Computed values

non-crystalline InGaZnO4 formed by cooling at 270 kelvin per picosecond, In atom (bonded to 5 O and 1 H; to 6 O without the defect; 2.02 Å from the defect) at an O vacancy holding one H (charge -1; as H on metal; the missing O was bonded to 2 In and 1 Ga; nearest metals Zn at 1.5 Å, In at 1.9 Å, Zn at 2.1 Å, Zn at 2.6 Å and Ga at 3.0 Å) / HSE06 on r²SCAN geometries (remark: such values missed their lab check, which had only other elements; a learned potential made the glass; metals trap two of the electrons, and in HSE06 such forms are almost never as stable as charge +1; includes a lasting rearrangement of the glass) / quadrupole coupling C_Q of ¹¹⁵In: 202 MHz